First-principles data

| Crystal | System | Functional | Remark | Fermi level above the monoclinic HfO$_2$ VBM at which charge states 0 and -2 have equal formation energy [eV] |
|---|---|---|---|---|
| interstitial-type O defect near the interface of a monoclinic HfO$_2$(001) layer on non-crystalline SiO$_2$ | 2.3 Å into the monoclinic HfO2 from interface 2, bonded to 3 Hf at charge 0, bonded to 3 Hf at charge -2 | TASK | one site in one model; the defect moves or rebonds away from this site; its depth differs with its charge; the same calculation in HSE06 missed its lab check | 1.50 |